Simulation summary

[HSE06 + transition-state theory with r2SCAN prefactors] O_i in a melt-quenched a-InGaZnO₄ model, dT/dt = -270 K/ps during the quench, mean over sites (remark: a learned potential made the glass; not checked against measurements; it may sooner change its charge at most sites; a lower hop is often missed): log10(rate/s⁻¹) of O-O bond migration to a new O pair, lowest barrier, q = 0, T = 100 °C = -6.0, log10(rate/s⁻¹) of O-O bond migration to a new O pair, lowest barrier, q = 0, T = 250 °C = -0.6, log10(rate/s⁻¹) of O-O bond migration to a new O pair, lowest barrier, q = 0, T = 400 °C = 2.5